crystal & space group & functional & result \\
\hline
ZnCa$_{8}$Sr$_{2}$ & C2/m & r2SCAN meta-GGA & field gradient Vzz (Sr) -1.50 ×10²¹ V/m²; field gradient's asymmetry (Sr) 0.49; quadrupole coupling size (Sr) 11.1 MHz; highest NQR line (Sr) 1.81 MHz; field gradient Vzz (Zn) 3.55 ×10²¹ V/m²; field gradient's asymmetry (Zn) 0.66 \\
KCaBr2Cl & Cmcm & r2SCAN+rVV10 shifted to the HSE06 gap & onset of direct absorption at 1 per μm 6.29 eV; calculated onset above band gap 0.33 eV; onset of direct absorption at 10 per μm 6.64 eV; direct absorption at 589 nm 0.00 per μm; efficiency of an ideal solar cell 0.5 μm thick by direct absorption 0.0 % \\
In$_{3}$AgHf$_{4}$ & I4/mmm & r2SCAN meta-GGA & formation energy -0.18 eV/atom \\
WO$_{5}$P & P2$_{1}$2$_{1}$2$_{1}$ & r2SCAN+U & nearest neighbours (P–O) 1.52 Å; nearest neighbours (W–O) 1.78 Å \\